Simulation summary

ScPt5Pd2 in I4/mmm, #139
functional: r2SCAN meta-GGA
density of states within about 0.4 eV of the Fermi level: 0.863 states/eV per atom

TaMo3 in P4/nmm, #129
functional: BEEF-vdW
density of states within about 0.4 eV of the Fermi level: 0.497 states/eV per atom

Co2Pt3Ni in P4/mmm, #123, Fe_Co (site 1 of 3), 25% Fe
functional: DFT (PBEsol)
density of states within about 0.4 eV of the Fermi level: 1.220 states/eV per atom
spin polarisation near the Fermi level: -36.78 %
net spin moment of the cell: 11.61 μB
largest spin moment on one atom: 2.882 μB

Rh2Pd in I4/mmm, #139
functional: AM05
density of states within about 0.4 eV of the Fermi level: 1.647 states/eV per atom

SrAg6Zn6 in C2/m, neutral Zn-on-Ag antisite (site 2 of 3), 26-atom cell
functional: r2SCAN meta-GGA
density of states within about 0.4 eV of the Fermi level: 0.303 states/eV per atom

Si4C in Imm2, #44, neutral Va_Si (site 5 of 5), 30-atom cell
functional: DFT-LDA
density of states within about 0.4 eV of the Fermi level: 0.171 states/eV per atom

Pt3Cu4Sn in P-1, #2
functional: r²SCAN+rVV10
density of states within about 0.4 eV of the Fermi level: 0.325 states/eV per atom

ScAgGa in P-6m2, #187, Pd_Ag, 8.33% Pd
functional: DFT (PBEsol)
density of states within about 0.4 eV of the Fermi level: 0.616 states/eV per atom

Y3NiSn5 in P31m, #157, Bi_Sn (9-fold site), 1 in 15
functional: r2SCAN meta-GGA
density of states within about 0.4 eV of the Fermi level: 0.562 states/eV per atom

Nb2W2CN3 in P3m1, #156, Ti_Nb (site 1 of 4), 25% Ti
functional: DFT-LDA
density of states within about 0.4 eV of the Fermi level: 0.246 states/eV per atom

MgLaAgSi2 in I-4m2, #119, neutral Ag_La, 25-atom cell
functional: optB88-vdW
density of states within about 0.4 eV of the Fermi level: 0.334 states/eV per atom

Pt12GaSn3 in P4/mmm, #123, neutral Va_Sn (site 1 of 2), 32-atom cell
functional: r2SCAN meta-GGA
density of states within about 0.4 eV of the Fermi level: 0.555 states/eV per atom

half-Heusler MgNiSb
functional: DFT (PBEsol)
density of states within about 0.4 eV of the Fermi level: 0.471 states/eV per atom

La2Zn3Al6 in P31m, #157, Zr_La, 1 in 6
functional: rev-vdW-DF2
density of states within about 0.4 eV of the Fermi level: 0.274 states/eV per atom

CaCu2Si in P6_3/mmc, #194, Pt_Cu, 1 in 16
functional: HSE06 hybrid DFT
density of states within about 0.4 eV of the Fermi level: 0.269 states/eV per atom

HfZr3STe7 in P3m1, #156, Y_Hf, 1 in 4
functional: HSE06+D3(BJ)
density of states within about 0.4 eV of the Fermi level: 0.157 states/eV per atom